First-principles data

glassy WO3, reaction W-O + NH3 → W-NH2 + H-O of one molecule with one W-O bond, representative 1.69 Å W–O bond, attacked W with 6 O neighbours, leaving O with 1 W neighbours
functional: PBE0-D3(BJ) on r²SCAN+rVV10 geometries
remark: the same calculation in r2SCAN+rVV10 missed its lab check on reaction energies; a learned potential made the glass; its cells are open ones, with large voids; the search is unsure in glasses with a metal; the attacked bond doesn't fully break
reaction energy ΔE referenced to the isolated molecule and the bare glass, negative if favorable: 0.16 eV

reaction Ru(Cp)* → Ru* + (Cp)* on Al-terminated RuAl(100) precovered with 7.4 Al per nm², slab area 1.07 × 10⁻¹⁴ cm² per cell
functional: optB88-vdW//rev-vdW-DF2
remark: this method puts whole depositions too far uphill
reaction energy for separately adsorbed reactants and products: 1.45 eV

SiH2I2* → SiHI2* + H* on tetragonal MoSi2(112), Si-terminated, 4.0 N(CH3)2 nm⁻² precoverage, slab area 1.24 × 10⁻¹⁴ cm² per cell
functional: RPBE//rev-vdW-DF2
remark: not checked against measurements; the surface itself rearranges
reaction energy for separately adsorbed reactants and products: 1.18 eV

the reaction ZrI4* + H* → ZrI3* + HI* on Al-terminated D023-ZrAl3(110)
functional: rev-vdW-DF2
remark: this method puts whole depositions too far uphill
reaction energy for separately adsorbed reactants and products: 1.95 eV

hydrogen-containing amorphous carbon (36 at.% H, cell formula C96H54), reaction C=C + HCl → C(Cl)-CH of one molecule with one C=C bond, at a representative double bond, C=C length 1.32 Å, attacked atom bonded to 3 C, far-end C bonded to 3 C making 116° and 126° with the bond
functional: rev-vdW-DF2 on r²SCAN+rVV10 geometries
remark: the same calculation in r2SCAN+rVV10 missed its lab check on reaction energies; the glass is a bond-switching model
reaction energy ΔE referenced to the isolated molecule and the bare glass, negative if favorable: 1.61 eV

decomposition of adsorbed Rh(acac)(CO)2 to adsorbed Rh(CO)2 and adsorbed acetylacetonate on the (100) surface of rhodium, acac: acetylacetonate
functional: RPBE//rev-vdW-DF2
remark: this method puts whole depositions too far uphill
reaction energy for separately adsorbed reactants and products: -0.12 eV

dissociation of adsorbed HCOOH to adsorbed HCO and OH on the Ir(211) surface with CH2CHCH2 preadsorbed at a coverage of 1.8 nm⁻², slab area 1.09 × 10⁻¹⁴ cm² per cell
functional: rev-vdW-DF2
remark: not checked against measurements
reaction energy for separately adsorbed reactants and products: -0.73 eV

the reaction CH3CH2I* → C2H5* + I* on Mo(110) precovered with 2.9 (CH3)3CN per nm², 1.75 nm² cell
functional: optB88-vdW//rev-vdW-DF2
remark: not checked against measurements
reaction energy for separately adsorbed reactants and products: -1.91 eV

bare monoclinic HfO2(-111), reaction Si2Cl6 → SiCl3* + SiCl3* (dissociative adsorption; SiCl3 = trichlorosilyl), 1.31 nm² cell
functional: r²SCAN+rVV10
remark: not checked against measurements
reaction energy relative to the separated reactants: -0.07 eV
ΔE from isolated reactants to the product in its lowest-energy configuration found: -3.05 eV

the reaction Hf(MeCp)(NH)* + H* → Hf(NH)* + MeCpH* on Hf/N-terminated HfN(100), MeCpH: 1-methylcyclopentadiene
functional: optB88-vdW//rev-vdW-DF2
remark: this method puts whole depositions too far uphill
reaction energy for separately adsorbed reactants and products: 1.67 eV

rearrangement of adsorbed Ta(NH)I4 to adsorbed Ta(HI)NI3 on the N-terminated (10-11) surface of ε-TaN
functional: rev-vdW-DF2
remark: this method puts whole depositions too far uphill
reaction energy for separately adsorbed reactants and products: 1.29 eV

amorphous InGaZnO4, reaction In-O + H2 → In-H + H-O of one molecule with one In-O bond, at one 2.18 Å bond picked as typical, with the attacked In bonded to 5 O, and the leaving O to 1 Ga, 1 Zn and 1 In at angles of 114° and 126° to the bond
functional: r²SCAN on r²SCAN+rVV10 geometries
remark: the same calculation in r2SCAN+rVV10 missed its lab check on reaction energies; a learned potential made the glass; other bonds change too; the search is unsure in glasses with a metal; reducing the cations instead may be far more favourable
reaction energy ΔE referenced to the isolated molecule and the bare glass, negative if favorable: 1.29 eV